Simulation summary

Compound  Symmetry  Method  Calculated band gap [eV]  experiment
Li2RaBaH6  P4/mmm  HSE06  3.22  -
TlAlSi2As4  Ima2  HSE06+D3  1.37  -
ZnGaAsI  P63/mmc  HSE06+D3  1.42  -
Y3Zr7Pt6  Amm2  r2SCAN  0.00  -
KAg2ScCl6  P21  r²SCAN+rVV10  3.20  -
Sc2O2Se  P-3m1  HSE06  2.10  -
Li3(TeO3)(OH)  P21/m  HSE06  5.01  -
AlPO4  Cmcm  HSE06  7.26  AlPO4 (phase not stated): optical gap = 8.1 eV
GeAsSe  Pnna  HSE06  2.30  -
Ti2Au2C  P-3m1  r2SCAN  0.00  -
Tl2AlTeI3  P-1  r²SCAN+rVV10  2.04  -
SrCaO2  R-3m  HSE06  4.94  -
alpha-AlO(OH)  -  DD-r²SCANH  9.87  -
Cs2Ag3TeBr3  Pmm2  r²SCAN+rVV10  0.62  -
rock-salt RbCl  Fm-3m  HSE06  6.35  band gap = 8.2 eV (rocksalt, 80 K, direct, Γ15(3/2)-Γ1 interband threshold, optical absorption)
Th3CN2  P-3m1  r2SCAN  0.00  -